First-principles data

1. Ta2NbC3 (P-6m2), neutral Ta vacancy (site 1 of 3), 36-atom cell, from the pure elements: DFT-r2SCAN (remark: doubtful) defect formation energy 4.1 eV
2. ordered PbSe<sub>0.5</sub>S<sub>0.5</sub> (#123): DFT-PBEsol highest zone-centre vibration of the computed cell 105.1 cm⁻¹, energy of mixing from PbS and PbSe in the Fm-3m structure 13.21 meV/atom
3. MnCoAlIn (#74): DFT-r2SCAN density of states within about 0.4 eV of the Fermi level 0.628 states/eV per atom, spin polarisation near the Fermi level -49.45 %, largest spin moment on one atom 3.413 μB
4. KSbSe2 (P2/c), (001) surface, 12.5 Å film: PET-MAD-S 1.6 (machine-learned potential) surface energy 0.2 J/m²
5. RhCo4 (I4/m), (110) surface, 7.9 Å film: DFT-PBEsol mean distance to the nearest neighbour 2.385 Å, distance between the film's outermost nuclei 6.843 Å, shortest distance between two atoms 2.345 Å
6. ordered In<sub>0.5</sub>Al<sub>0.5</sub>N(11-20) surface (#160), 10.0 Å thick film: HSE06@PBE computed smallest direct gap 1.881 eV [measured: In0.5Al0.5N (alloy, wurtzite, P63mc): optical gap 2.56 eV (film, sputtered on sapphire, degenerate n-type 10^20-10^21 cm-3, Burstein-Moss shifted)]
7. MnFeB<sub>2</sub>(010) surface (#26), 4.0 Å thick film: DFT-PBEsol computed band gap 0.0 eV
8. InGaPAs (#25): GW (G0W0@PBEsol) computed band gap 0.8 eV
9. MgZn<sub>3</sub>S<sub>2</sub>Se<sub>2</sub> (#42): PET-OMat-S+D3(BJ) (machine-learned potential) energy of mixing from Zn2SSe and Mg2SSe in the P-4m2 structure 8.137 meV/atom
10. WSiGe (#59): DFT-r2SCAN energy of formation -0.1 eV per atom
11. TaMoCN (#156): DFT (LDA) density of states within about 0.2 eV of the Fermi level 0.280 states/eV per atom, mean Fermi velocity 3.595 10⁵ m/s
12. KFeCl<sub>4</sub> (#14), S<sub>Cl</sub> (site 2 of 4), 1 in every 16 substituted: DFT-PBEsol (remark: doubtful) computed widest gap near the Fermi level 0.503 eV
13. BN, Ge substituting for B in a sheet, 1 in 16: MACE-MPA-0 (machine-learned potential) substitution energy 4.1 eV
14. W<sub>2</sub>Mo(001) surface (#69), 13.5 Å thick film: PET-OMAD-S (machine-learned potential) surface energy 3.5 J/m²
15. SnCuO<sub>2</sub> (#99), free-standing 2D crystal, 1 monolayer: PBE+D3(BJ) work function 5.1 eV
16. FeSi-type OsSi (P213), (001) surface, 4.8 Å film: DFT-HSE06 computed band gap 0.0 eV [measured: bulk OsSi (P213): band gap 0.34 eV (direct)]
17. ordered Ga<sub>0.6</sub>Al<sub>0.4</sub>P (#8), Ge<sub>P</sub> (site 4 of 5), 1 in every 15 substituted: DFT-r2SCAN (remark: doubtful: it includes the strain energy of another functional's geometry) substitution energy 2.5 eV
18. TaVNb<sub>4</sub>N<sub>6</sub> (#189): DFT-PBEsol density of states within about 0.4 eV of the Fermi level 0.134 states/eV per atom, energy of mixing from TaNb2N3 and VNb2N3 in the P-62m structure -1.003 meV/atom
19. InGaS<sub>3</sub>(10-10) surface (#155), 3.7 Å thick film: PET-MAD-S 1.6 (machine-learned potential) surface energy 0.1 J/m²
20. θ-Al2Cu (I4/mcm), (101) surface, 9.5 Å film: DFT-PBEsol work function 4.6 eV
21. Sc<sub>2</sub>Ge<sub>2</sub>SeS<sub>4</sub> (#156): rev-vdW-DF2 energy of mixing from Sc2Ge2Se5 and Sc2Ge2S5 in the P-3m1 structure 15.30 meV/atom
22. Li<sub>2</sub>VCoP<sub>2</sub> (#115): revPBE net moment 0.2 μB per atom
23. ordered Sc<sub>0.5</sub>In<sub>0.5</sub>N (#59): DFT-PBE energy of formation -0.8 eV per atom
24. Zr3CN (R-3), Hf substituting for Zr, 1 in 18: DFT-r2SCAN density of states within about 0.4 eV of the Fermi level 0.572 states/eV per atom